Task: estimate the r2SCAN result for Sc2Rh5CuB2 [P4/mbm].
Answer: mass density 8.84 g/cc, energy above the convex hull of competing phases -31 meV atom⁻¹, atomisation energy per atom 5.93 eV/atom and density of states at the Fermi level 0.50 per eV per atom

Task: estimate the r2SCAN+rVV10 result for AuCuS₄SnZn [I4̄].
Answer: mass density 5.71 g/cc, energy above the convex hull of competing phases 93 meV atom⁻¹ and atomisation energy per atom 3.61 eV/atom

Q: What does r2SCAN+rVV10 give for Bi₂Rb₃Tl₃ [Cmcm]?
A: The mass density is 6.75 g/cc, the energy above the convex hull of competing phases is 5 meV atom⁻¹, the atomisation energy per atom is 2.16 eV/atom and the density of states at the Fermi level is 0.26 per eV per atom.

Task: estimate the r2SCAN+rVV10 result for Ca4As2Te [I-42d].
Answer: mass density 3.91 g/cc, energy above the convex hull of competing phases -12 meV atom⁻¹ and atomisation energy per atom 4.05 eV/atom

Q: What does r2SCAN+U give for Ni₅O₈ [C2/m]?
A: The mass density is 5.69 g/cc.

Task: estimate the r2SCAN result for WIr7 [Fm-3m].
Answer: mass density 22.13 g/cc, energy above the convex hull of competing phases 41 meV atom⁻¹, atomisation energy per atom 7.38 eV/atom and density of states at the Fermi level 0.63 per eV per atom

Task: estimate the r2SCAN result for MgO₆Ti₂Zn [R3].
Answer: mass density 4.55 g/cc, energy above the convex hull of competing phases 4 meV atom⁻¹ and atomisation energy per atom 5.91 eV/atom

Q: What does r2SCAN+rVV10 give for Cs3GeTe3 [C2/c]?
A: The mass density is 4.65 g/cc, the energy above the convex hull of competing phases is -66 meV atom⁻¹ and the atomisation energy per atom is 3.00 eV/atom.

Q: What does r2SCAN+rVV10 give for Cu₂Te₄Tl₂Zr [C222]?
A: The mass density is 7.20 g/cc, the energy above the convex hull of competing phases is 44 meV atom⁻¹ and the atomisation energy per atom is 3.70 eV/atom.

Q: What does r2SCAN+rVV10 give for K2NiF4-type Ba₂O₄Zr?
A: The mass density is 6.07 g/cc, the energy above the convex hull of competing phases is -8 meV atom⁻¹ and the atomisation energy per atom is 6.55 eV/atom.

Q: What does r2SCAN give for Ge₂SeTe [Pm]?
A: The mass density is 5.56 g/cc, the energy above the convex hull of competing phases is 69 meV atom⁻¹ and the atomisation energy per atom is 3.22 eV/atom.

Task: estimate the r2SCAN result for CaMo₆S₈ [R3̄].
Answer: mass density 5.16 g/cc, energy above the convex hull of competing phases -17 meV atom⁻¹, atomisation energy per atom 5.00 eV/atom and density of states at the Fermi level 0.68 per eV per atom

Task: estimate the r2SCAN+rVV10 result for Ag2InGaS4 [I-4].
Answer: mass density 4.83 g/cc, energy above the convex hull of competing phases 0 meV atom⁻¹ and atomisation energy per atom 3.61 eV/atom

Task: estimate the r2SCAN result for As₂TiZr [P6₃mc].
Answer: mass density 6.35 g/cc, energy above the convex hull of competing phases 9 meV atom⁻¹, atomisation energy per atom 5.22 eV/atom and density of states at the Fermi level 0.41 per eV per atom

Q: What does r2SCANh give for O₃₂PdSn₇W₈ [C2]?
A: The mass density is 7.41 g/cc and the energy above the convex hull of competing phases is 91 meV atom⁻¹.

Task: estimate the PBEsol result for Mg₃RhSn [Cmcm].
Answer: mass density 5.07 g/cc, energy above the convex hull of competing phases -1 meV atom⁻¹ and density of states at the Fermi level 0.43 per eV per atom

Task: estimate the r2SCAN+rVV10 result for ScInTe2 [R-3m].
Answer: mass density 5.70 g/cc, energy above the convex hull of competing phases 20 meV atom⁻¹, atomisation energy per atom 3.94 eV/atom and density of states at the Fermi level 0.13 per eV per atom

Q: What does r2SCAN+rVV10 give for FeS₆Ta₂ [C2/m]?
A: The mass density is 5.56 g/cc, the energy above the convex hull of competing phases is 65 meV atom⁻¹, the atomisation energy per atom is 5.38 eV/atom and the density of states at the Fermi level is 0.38 per eV per atom.

Task: estimate the r2SCAN+rVV10 result for Cs₂Cu₂SnTe₄ [Ibam].
Answer: mass density 5.54 g/cc and atomisation energy per atom 3.18 eV/atom

Task: estimate the r2SCAN result for Ni7Pd5 [C2/m].
Answer: mass density 10.32 g/cc, energy above the convex hull of competing phases 68 meV atom⁻¹, atomisation energy per atom 4.37 eV/atom and density of states at the Fermi level 0.92 per eV per atom

Q: What does r2SCAN give for GdSnSbO6 [P312]?
A: The mass density is 6.80 g/cc, the energy above the convex hull of competing phases is 18 meV atom⁻¹ and the atomisation energy per atom is 5.31 eV/atom.

Q: What does r2SCAN give for BaHo8Cu8Pb7 [Fmm2] (no spin)?
A: The mass density is 10.40 g/cc and the density of states at the Fermi level is 0.444 per eV per atom.

Task: estimate the r2SCAN result for wurtzite-derived Mg₂N₃P.
Answer: mass density 3.13 g/cc, energy above the convex hull of competing phases -244 meV atom⁻¹ and atomisation energy per atom 4.66 eV/atom

Q: What does r2SCANh give for antiperovskite Ca₃GeN?
A: The mass density is 3.12 g/cc and the energy above the convex hull of competing phases is 9 meV atom⁻¹.

Task: estimate the r2SCAN+rVV10 result for AgClO₃Te [P1̄].
Answer: mass density 5.03 g/cc, energy above the convex hull of competing phases 239 meV atom⁻¹ and atomisation energy per atom 3.25 eV/atom

Q: What does r2SCAN give for ScRh4Si2 [P42/mnm]?
A: The mass density is 8.19 g/cc, the atomisation energy per atom is 5.89 eV/atom and the density of states at the Fermi level is 0.419 per eV per atom.

In experiments on Ba3Mn2O8 (R-3m), the density is 5.25 g/cm³.
Task: estimate the r2SCAN+U result for Ba₃Mn₂O₈ [R3̄m].
Answer: mass density 5.33 g/cc and energy above the convex hull of competing phases 0 meV atom⁻¹

Q: What does r2SCAN give for Co₂RuSn₂ [Pmma]?
A: The mass density is 9.58 g/cc, the energy above the convex hull of competing phases is 220 meV atom⁻¹, the atomisation energy per atom is 4.30 eV/atom and the density of states at the Fermi level is 0.69 per eV per atom.

Task: estimate the r2SCANh result for Y8BiSc18N27 [P-3m1].
Answer: mass density 5.20 g/cc and energy above the convex hull of competing phases 96 meV atom⁻¹

Task: estimate the r2SCAN result for AlCaPd [Pbcm].
Answer: mass density 4.61 g/cc, energy above the convex hull of competing phases -6 meV atom⁻¹, atomisation energy per atom 4.02 eV/atom and density of states at the Fermi level 0.38 per eV per atom

Task: estimate the r2SCAN result for full-Heusler Co₂GaV.
Answer: mass density 8.47 g/cc, energy above the convex hull of competing phases -101 meV atom⁻¹, atomisation energy per atom 4.56 eV/atom and density of states at the Fermi level 0.28 per eV per atom

Q: What does r2SCAN+rVV10 give for kagome CoSn?
A: The mass density is 8.96 g/cc, the energy above the convex hull of competing phases is 29 meV atom⁻¹, the atomisation energy per atom is 4.20 eV/atom and the density of states at the Fermi level is 0.33 per eV per atom.